formula; space group; case; functional; result; measured
K5AuP2; P63/mmc; -; HSE06; computed energy gap 1.2 eV; -
lithium niobate-type TiMgO3; -; temperature: 300; PBEsol; "four-phonon scattering fraction for heat-carrying phonons at 300 K (BTE, PBEsol) 4 %; MFP above which phonons contribute half of κL at 300 K from the Boltzmann transport equation with PBEsol 28.1 nm"; -
Tl2HgBr4; P21; -; r²SCAN+rVV10; net spin moment 0.0 μ_B/atom; -
AuICl2; R3m; -; r²SCAN+D4; net spin moment 0.0 μ_B/atom; -
WSn2O6; P3; -; r²SCAN+rVV10; "ρ_calc 6.73 g cm⁻³; signed distance to the hull of all other phases (positive above) 155 meV atom⁻¹; cohesive energy 5.48 eV atom⁻¹"; -
CoBaNaH6; F-43m; -; r²SCAN, for one domain at 0 K; magnitude of the longitudinal piezoelectric coefficient d33 along c 0.0 pC/N; -
LaRa2I4Br3; P21; -; r2SCAN; ε∞ 4.04; -
CdWAs2; P-6m2; -; r2SCAN; formation enthalpy 0.1 eV atom⁻¹; -
CsGe2F7; P2; -; r²SCAN+rVV10; formation enthalpy -2.6 eV atom⁻¹; -
Th7In9; Amm2; -; PBE; "ρ_calc 9.71 g cm⁻³; signed distance to the hull of all other phases (positive above) 23 meV atom⁻¹; cohesive energy 4.36 eV atom⁻¹; total DOS at the Fermi energy 0.75 per eV per atom"; -
Li3Mo2Al5; P4/mmm; -; PBE; formation enthalpy -0.1 eV atom⁻¹; -
NbKO3; R-3; -; r²SCAN, on the structure from HSE06; electronic contribution to the dielectric constant (r2SCAN) 3.54; NbKO3 (Amm2): electronic permittivity 4.69
CuLa4Te8; Pm; -; r²SCAN+rVV10; net spin moment 0.0 μ_B/atom; -
ScBC; P63/mmc; -; r2SCAN; "signed distance to the hull of all other phases (positive above) 45 meV atom⁻¹; total DOS at the Fermi energy 0.12 per eV per atom"; -
PbTlSCl; Cmc21; -; r2SCAN; V/N 29 Å3/atom; -
CaCoO3; Imma; -; r2SCAN; "ρ_calc 4.76 g cm⁻³; signed distance to the hull of all other phases (positive above) 80 meV atom⁻¹; cohesive energy 5.01 eV atom⁻¹; total DOS at the Fermi energy 0.29 per eV per atom"; -
CsBi2Br7; P-1; -; strained cells' stresses (r²SCAN+rVV10); longitudinal (P-wave) modulus fed into AMSET 25 GPa; -
AcCl3; P63/m; -; r²SCAN, on the structure from r²SCAN+rVV10; electronic contribution to the dielectric constant (r2SCAN) 3.26; -
TeSeO4; Ima2; -; r²SCAN+rVV10; computed energy gap 3.3 eV; -
GaIr2Li5Si2; R-3m; -; r2SCAN; V/N 15 Å3/atom; -
ordered ZnTe0.2Se0.8; I-4m2; -; r2SCAN; net spin moment 0.0 μ_B/atom; -
Pd2Be; I4/mmm; -; PBEsol; "phonon-limited resistivity along the most conductive direction at 300 K 3.03 μΩ cm; maximum-to-minimum directional resistivity ratio 1.75; phonon contribution to the electrical resistivity at 77 K (Ziman formula) 0.48 μΩ cm; temperature coefficient of resistivity (TCR) due to electron-phonon scattering at 300 K 0.385 % per K; Drude scattering time τ at 300 K 28.1 fs; PBEsol plasma energy 7.02 eV"; -
BiTlSe2; R-3m; -; HSE06; computed Eg^dir 0.50 eV; -
RbGeCl3; P21/m; -; r²SCAN+rVV10; "ρ_calc 2.97 g cm⁻³; signed distance to the hull of all other phases (positive above) -28 meV atom⁻¹; cohesive energy 3.33 eV atom⁻¹"; -